Formula  Symmetry  System  Method  Remark  Average Fermi velocity [×10⁵ m/s]
NaHg  Cmcm  r2SCAN structure, axes c < a < b  HSE06 hybrid DFT  -  9.82
6H-AlCaSi  -  structure optimized with r2SCAN  DFT (PBEsol)  -  6.01
hexagonal PtLi2  P6/mmm  structure optimized with r2SCAN  LAK  the lattice has imaginary phonons at 295 K in one or more functionals  9.60
michenerite (PdBiTe)  -  structure optimized with r2SCAN  DFT (PBEsol)  without dispersion, so weakly bound layers or chains may lie too far apart  5.27
cubic BeCu  Pm-3m  structure optimized with r2SCAN  HSE06 hybrid DFT  -  14.3
tetragonal V3S  I-42m  structure optimized with r2SCAN  r2SCAN meta-GGA  -  1.64
tetragonal Ni4Ta5P4  I4/m  structure optimized with r2SCAN  r2SCAN meta-GGA  -  3.20
GaV2C MAX phase  -  structure optimized with r2SCAN  r2SCAN with spin–orbit coupling  -  3.81
C15 Ir2Sc  -  structure optimized with r2SCAN  LAK  the lattice has imaginary phonons at 295 K in one or more functionals  3.11
tetragonal Ag2Lu  I4/mmm  structure optimized with r2SCAN  r2SCAN meta-GGA  -  8.26
orthorhombic Sn2CuBa  Cmcm  structure optimized with r2SCAN, axes chosen so that b > a > c  LAK  -  7.03
AlB2-type Ga2Ca  P6/mmm  structure optimized with r2SCAN  DFT (PBEsol)  the lattice has imaginary phonons at 295 K in one or more functionals  6.39